## one N2 molecule on free-standing graphene with a hexavacancy formed by removing one six-membered ring, TS geometry for crossing the membrane
r2SCAN+rVV10 results
remark: a lower path may be missing; the gas bonds to the opening on its way, and may stay there; the molecule can also react with the sheet
pore widening, taken as the average in-plane shift of the nearest atoms away from the guest: 0.01 Å
maximum displacement of the membrane atoms: 0.11 Å
energy penalty for distortion of the host sheet: 0.02 eV
magnetic moment from the integrated net spin density: 0.00 Bohr magnetons
largest counter-aligned local moment, magnitude within its PAW sphere: 0.59 Bohr magnetons
largest on-site moment in the PAW sphere, magnitude: 0.59 Bohr magnetons

## one HF molecule on monolayer h-BN (free-standing) with a bicyclic 10-atom pore, one H on each of its 8 edge atoms, at the permeation transition state, relaxed defect with two inequivalent sides, one labeled upper
r2SCAN+rVV10 results
pore widening, taken as the average in-plane shift of the nearest atoms away from the guest: 0.05 Å

## one Xe atom on free-standing graphene with a ten-atom hole (two fused rings) whose 8 rim atoms each carry one H, at the transition state for passing through
r2SCAN+rVV10 results
aperture widening (mean in-plane retreat of the nearest H atoms from the guest): 0.08 Å